According to PET-OMat-S (machine-learned potential), Sn6STe5 in P-3m1 has a lowest optical phonon frequency at Γ (imaginary shown as negative) of -45.27 1/cm. At the PBEsol level, AgCu2AsSe4 in Pmn21 (on the lattice of AgCu2AsS4) shows a DOS within ~0.4 eV of EF of 0.551 states/eV per atom. According to DD-RSH-CAM, Al3As2Sb in Imm2 has a theoretical Eg of 1.72 eV. According to r2SCAN+SOC, SrPd2Sn2 in I4/mmm, #139 has a theoretical Eg of 0.00 eV. At the PBEsol level, Sr2FeO2Cl2 in I4/mmm shows a C13 of 32.94 GPa, a C33 of 67.71 GPa, a C44 of 28.07 GPa, a largest single-site spin moment (m_max) of 2.816 Bohr magnetons, a Hill-averaged Poisson ratio of 0.262 and an aggregate compressional wave velocity VP of 4.947 km/s. At the MS-B86bl level, WRuNi2 in P4/mmm (remark: doubtful) shows an average electron speed at the Fermi level of 2.672 10⁵ m/s. At the HSE12s level, CuGaTeS in Cc, #9 shows a volume of 23.1 Å3/atom. According to PBEsol+D3(BJ), Ca2Li3Ga in Cm, #8 (remark: doubtful: it includes the strain energy of another functional's geometry) has an E_form of -0.15 eV atom⁻¹. According to WC, Sb3GaAlN5 in R3m, #160 has a theoretical Eg of 0.00 eV. At the LDA level, Ca2AuP in Fm-3m, #225 shows a volume of 21.1 Å3/atom. According to AM05, Cs2CaCd2S4 in C2/m (+2.4% uniaxial strain along [100]) has a volume of 29.2 Å3/atom. According to MACE-MPA-0 (machine-learned potential), PtAuAg2 in P4mm (remark: without LO-TO splitting) has an ω_max(Γ) of 148 1/cm.